Computed values

Calculations on LaSbTe (P4/nmm) with DFT-r2SCAN yield a formation energy of -1.48 eV per atom.
Calculations on cubic BaF2 (Fm-3m) with r²SCAN+rVV10 yield a lowest optical vibration at Γ of 193 cm⁻¹ and a highest vibration at Γ, with the longitudinal shift of 347 cm⁻¹.
With DFT-r2SCAN, we obtain for OsIrBeB2 (P4/nmm) (wavelength: 633, thickness: 10) a least plasma energy over polarisations of 0.31 eV, a reflectance at 633 nm of 41 %, a plasmonic quality −ε1/ε2 at 633 nm of 0.00, a lightness L* of 70, a redness a* of -1 and a yellowness b* of 4.
Calculations on Ba2ReO5(CN) (P4mm) with r²SCAN+rVV10 yield a density of 5.58 g/cm³, an energy above competing phases of 283 meV/atom and a cohesive energy of 5.84 eV/atom.